According to r2SCAN+rVV10, K2Co2Te2Cl (Cmmm) has a mass density of 4.55 g/cm3, a formation energy ΔE_cp relative to the most competing phases of 95 meV per atom and a cohesive energy of 3.48 eV per atom.

According to r2SCAN+D4, BiXeF9 (P1) has a mass density of 4.84 g/cm3 and a formation energy ΔE_cp relative to the most competing phases of 56 meV per atom. As measured, BiXeF9 (P-1) has a density of 4.69 g/cm³ (single crystal, calculated from X-ray cell, X-ray diffraction).

According to DFT (r2SCAN), W6Ni6C (Fd-3m) has a mass density of 15.31 g/cm3, a formation energy ΔE_cp relative to the most competing phases of 3 meV per atom, a cohesive energy of 6.48 eV per atom and a Fermi-level density of states of 0.83 per eV per atom.

At the DFT (r2SCAN) level, MoF3 (R-3c) shows a mass density of 4.47 g/cm3, a formation energy ΔE_cp relative to the most competing phases of -123 meV per atom and a cohesive energy of 4.66 eV per atom. In the lab, it shows a density of 4.64 g/cm³ (hexagonal, 298 K).

At the r2SCAN+D4 level, WAsOF7 (P1) shows a mass density of 4.53 g/cm3 and a formation energy ΔE_cp relative to the most competing phases of 17 meV per atom.

At the DFT (r2SCAN) level, ScRhB (P-62m) shows a mass density of 6.82 g/cm3, a formation energy ΔE_cp relative to the most competing phases of 107 meV per atom, a cohesive energy of 6.06 eV per atom and a Fermi-level density of states of 0.31 per eV per atom.

At the r2SCAN+U level, FeP2O7 (C2) shows a mass density of 3.28 g/cm3.

At the DFT (r2SCAN) level, double perovskite Cs2AgInF6 (Fm-3m) shows a mass density of 5.39 g/cm3, a formation energy ΔE_cp relative to the most competing phases of -24 meV per atom and a cohesive energy of 3.83 eV per atom.

According to DFT (PBEsol), LaHgCd (P63/mmc) has a mass density of 9.93 g/cm3 and a Fermi-level density of states of 0.73 per eV per atom.

At the DFT (r2SCAN) level, K3SbO4 (P2/c) shows a mass density of 3.88 g/cm3, a formation energy ΔE_cp relative to the most competing phases of 37 meV per atom and a cohesive energy of 3.76 eV per atom.

At the DFT (PBE) level, HfPdSb (F-43m) shows a mass density of 10.32 g/cm3, a cohesive energy of 4.79 eV per atom and a Fermi-level density of states of 0.59 per eV per atom.

According to DFT (r2SCAN), KLi2Bi (Fm-3m) has a mass density of 4.41 g/cm3, a formation energy ΔE_cp relative to the most competing phases of 62 meV per atom and a cohesive energy of 2.12 eV per atom.

At the DFT (r2SCAN) level, Sc3BeC (Pm-3m) shows a mass density of 2.92 g/cm3, a formation energy ΔE_cp relative to the most competing phases of 109 meV per atom, a cohesive energy of 4.99 eV per atom and a Fermi-level density of states of 0.59 per eV per atom.

According to r2SCAN+rVV10, Mn2TiO6 (P1) has a mass density of 4.68 g/cm3, a formation energy ΔE_cp relative to the most competing phases of 40 meV per atom and a cohesive energy of 5.68 eV per atom.

At the r2SCAN+U level, ZnCrO4 (I-4) shows a mass density of 2.66 g/cm3.

According to DFT (r2SCAN), SrI2 (Pnma) has a mass density of 4.77 g/cm3, a formation energy ΔE_cp relative to the most competing phases of 41 meV per atom and a cohesive energy of 3.35 eV per atom. Measurements on SrI2 (Pbca) find a cohesive energy of 234.3 kcal/mol (298 K). Measurements on SrI2 (SrI2-I orthorhombic, Pbca) find a density of 4.59 g/cm³.